Crystal; Symmetry; Method; Remark; Heat of formation [eV atom⁻¹]
Mg2CaSn2S5; I4/mmm; DFT (r2SCAN); doubtful: it includes the strain energy of another functional's geometry; -1.25